{"compound": "zinc-blende ZnS(110), with one H2S for each top Zn, a third of them split into SH and H", "system": "band of the torsion of SH bonded to Zn (mixed with the torsion of SH2 bonded to Zn; one mode per cell) at the reacting site before the step S-H* + HfCl4 → S-HfCl3* + HCl, 1.2 nm² cell", "method": "PBEsol", "remark": "less sure, as it couples to atoms that were held", "band position (harmonic approximation) [1/cm]": 461}
{"compound": "α-cristobalite SiO₂(101) surface with 4.9 single silanol groups per nm²", "system": "band of the antisymmetric Si-O stretch of O bonded to C and Si (mixed with the skeletal bend at Si bonded to C and three O; 2 modes per cell) at the reacting site after the step O-H* + Si(nPr)(OMe)3 → O-Si(nPr)(OMe)2* + MeOH, 1.6 nm² cell", "method": "r2SCAN+rVV10", "remark": "such values missed their lab check in r2SCAN+rVV10; the product may have lower forms", "harmonic freq. (intensity-weighted avg.) [1/cm]": 816}
{"compound": "pristine W(110)", "system": "band of the antisymmetric C-H stretch of CH3 bonded to N (mixed with the C-H stretch of CH3 bonded to Si and W; 2 modes per cell) at the reacting site after the step SiMe3(NMe2) → SiMe3* + NMe2*, 1.1 nm² cell", "method": "rev-vdW-DF2", "remark": "such values missed their lab check in r2SCAN+rVV10; the product may have lower forms", "harmonic freq. (intensity-weighted avg.) [1/cm]": 2939}
{"compound": "HfSiO4", "space_group": "I41/amd", "system": "B on Si's site next to a vacancy of O, charge +1, Cs symmetry, local vibrational mode: the 3rd highest of 3, in a phonon gap", "method": "PBEsol at r2SCAN's lattice", "remark": "its lab check passed, but had no case like this", "harmonic wavenumber ν̃ [1/cm]": 696}
{"compound": "ordered Hf₀.₅Zr₀.₅O₂", "space_group": "Pc, #7", "system": "Si replacing Hf, polar orthorhombic phase, Hf and Zr in alternate (001) planes, charge -1, C1 symmetry, local vibrational mode: the only one, mainly a stretch of O-Si", "method": "HSE06 at r2SCAN's lattice", "remark": "its lab check passed, but had no case like this", "harmonic wavenumber ν̃ [1/cm]": 845}
{"compound": "GaAs", "system": "Si replacing Ga next to a Ga vacancy, charge -2, Cs symmetry, local vibrational mode: the highest of 3", "method": "RPBE at r2SCAN's lattice", "ω_harm (64-site cell, 1 k-point) [1/cm]": 395}
{"compound": "β-Si₃N₄(0001) covered with NH₂ (6.0 nm⁻²) and NH (6.0 nm⁻²)", "system": "band of the bend of NH bonded to Ru and Si (the lower in wavenumber of 2 such; one mode per cell) at the reacting site after the step N-H* + RuCp2 → N-Ru(C5H5)* + CpH, 1.5 nm² cell", "method": "rev-vdW-DF2", "remark": "such values missed their lab check in r2SCAN+rVV10; the product may have lower forms; less sure, as it couples to atoms that were held", "band position (harmonic approximation) [1/cm]": 701}
{"compound": "(101̄0) surface of AlN with one NH₂ group bonded to each outermost aluminum and one hydrogen atom to each outermost nitrogen", "system": "band of the bend of NH bonded to Al and Hf (mixed with the antisymmetric Al-N stretch of NH bonded to three Al; the lower in wavenumber of 2 such; one mode per cell) at the reacting site before the step N-H* + N-Hf(NH2)3* → (N)2Hf(NH2)2* + NH3 (earlier: HfCl4 binds at N-H and loses Cl as HCl, then NH3 replaces the grafted group's Cl with NH2, releasing HCl (three times)), 0.9 nm² cell", "method": "rev-vdW-DF2", "remark": "less sure, as it couples to atoms that were held", "band position (harmonic approximation) [1/cm]": 654}
{"compound": "Ge", "system": "C at a substitutional site next to Sb at a substitutional site, at the measured lattice, charge +1, C3v symmetry, local vibrational mode: the 2nd highest of 2", "method": "RPBE", "ω_harm (64-site cell, 1 k-point) [1/cm]": 473}
{"compound": "amorphous InGaZnO₄ with 6.9 OH/nm²", "system": "band of the symmetric C-H stretch of CH3 bonded to C (one mode per cell) at the reacting site before the step O-H* + O-ZnEt* → (O)2Zn* + C2H6 (earlier: ZnEt2 binds at O-H and loses Et as C2H6), 1.2 nm² cell", "method": "rev-vdW-DF2", "remark": "such values missed their lab check in r2SCAN+rVV10; one small patch, and a learned potential made the glass", "band position (harmonic approximation) [1/cm]": 2916}
{"compound": "clean Si(001)-(2×1) surface", "system": "band of the bend of SiH bonded to Ge and two Si (2 modes per cell) at the reacting site after the step SiH3Cl(g) → SiH2Cl* + H* (at the two atoms of one dimer (bare Si and bare Ge)), 2.4 nm² cell", "method": "r2SCAN+rVV10", "remark": "the product may have lower forms", "harmonic freq. (intensity-weighted avg.) [1/cm]": 607, "harmonic frequency with H replaced by D [1/cm]": 450}
{"compound": "Cu₂O", "space_group": "Pn3̄m, #224", "system": "H interstitial, charge 0, D2d symmetry, local vibrational mode: the highest of 2 found about its light atoms", "method": "r²SCAN", "harmonic wavenumber ν̃ [1/cm]": 1120, "harmonic frequency with the defect's H replaced by D [1/cm]": 812}
{"compound": "pristine Rh(111)", "system": "band of the antisymmetric deformation of CH3 bonded to C (the higher in wavenumber of 2 such; 3 modes per cell) at the reacting site after the step ZnEt2 → ZnEt* + Et*, 1.0 nm² cell", "method": "rev-vdW-DF2", "remark": "such values missed their lab check in r2SCAN+rVV10; the product may have lower forms", "harmonic freq. (intensity-weighted avg.) [1/cm]": 1430}
{"compound": "Ir(111) with 0.25 ML of O in fcc hollows, (2×2)", "system": "band of the bend of CH bonded to two C, Ir and Pt (the 3rd highest in wavenumber of 4 such; one mode per cell) at the reacting site after the step Pt(MeCp)Me3 → C9H15Pt* + H* (Pt(MeCp)Me3 dissociates at a C-H bond of the ring's methyl), 1.0 nm² cell", "method": "rev-vdW-DF2", "remark": "such values missed their lab check in r2SCAN+rVV10; the product may have lower forms", "band position (harmonic approximation) [1/cm]": 898}
{"compound": "fully OH-covered Si-face 4H-SiC(0001) surface (one OH on each surface Si)", "system": "band of the Si-O stretch of OH bonded to Si (the higher in wavenumber of 2 such; one mode per cell) at the reacting site before the step O-H* + Hf(NMe2)4 → O-Hf(NMe2)3* + HNMe2, 1.0 nm² cell", "method": "PBEsol", "remark": "an idealized termination", "band position (harmonic approximation) [1/cm]": 885}
{"compound": "OH-terminated α-Al₂O₃(0001) with 15.3 bridging OH nm⁻²", "system": "band of the antisymmetric Al-O stretch of OH bonded to three Al (mixed with the skeletal bend at Al bonded to six O; one mode per cell) at the reacting site after the step O-SiMe3* + AlMe3 → O-AlMe2* + SiMe4 (earlier: SiMe3(NMe2) binds at O-H and loses NMe2 as HNMe2), 1.4 nm² cell", "method": "PBEsol", "remark": "such values missed their lab check in r2SCAN+rVV10; the product may have lower forms; less sure, as it couples to atoms that were held", "band position (harmonic approximation) [1/cm]": 622}